Computed values

Q: What does B3LYP-D4/C-PCM with no outer waters give for [AsO2(C3H2O4)(OH)]²⁻ in aqueous solution (tetrahedral, singlet, ligand bound by 1 carboxyl O; ligand, in any protonation state: malonate)?
A: The As–O_carboxyl bond distance is 1.864 Å, the length of the terminal As–oxo bond is 1.654 Å and the As–OH bond length is 1.749 Å.